DFT results

## chalcopyrite ZnSnP₂ (No. 122), temperature: 300, bands: hse06, doping: 20
Boltzmann transport at a constant relaxation time (r2SCAN's bands fitted to HSE06's, with spin-orbit coupling) results
Seebeck coefficient at room temperature and a hole concentration of 10²⁰ cm⁻³ in the constant relaxation time approximation: 140 μV K⁻¹
conductivity effective mass at a hole concentration of 10²⁰ cm⁻³ and 300 K: 0.46 m₀
N_v*K* for holes (p = 10²⁰ cm⁻³, T = 300 K): 4.1
maximum p-type power factor at room temperature (τ = 10 fs): 13.5 μW/(cm K²)
peak thermoelectric power factor (PF) for holes along the most favourable axis at room temperature with a constant relaxation time of 10 fs: 13.5 μW/(cm K²)
p-type power factor anisotropy at room temperature (best-axis peak over worst-axis value at the same doping): 1.0